First-principles data

When YbZnPb [P63mc] is calculated with r2SCAN+rVV10 (remark: doubtful), the average DOS within approximately ±0.2 eV of the Fermi level is 1.002 states/eV per atom.

We ran LAK on neutral Zn_Cd in tetragonal MgCdZn2O4 [I-42m] (32-atom cell, from the pure elements) (remark: doubtful: it includes the strain energy of another functional's geometry) and found that its E_f is -1.00 eV.

When Co2Au10In3Sn [Cm] is calculated with r2SCAN, the net spin moment is 0.24 μB/atom.

We ran HISS on the (001) cubic Bi5Se8 surface [F-43m] (17.9 Å film) and found that its calculated electronic band gap is 0.00 eV.

We ran r2SCAN on cubic RhZnSn [F-43m] and found that its unit cell dimension a is 6.075 Å.

When Zn_Au in hexagonal NbAu2 [P6/mmm] (1 in 18) is calculated with PET-OMAD-S (machine-learned potential), the substitution energy is -0.11 eV.

We ran r2SCAN+D3(BJ) on the (100) tetragonal CuGaAl surface [P4/nmm] (10.2 Å film) and found that its surface energy is 1.50 J/m^2.

We ran HSE06+D3 on a sheet of Ga2SnI6 [R3] (2 layers) and found that its cleavage energy E_cl is 0.11 J/m^2.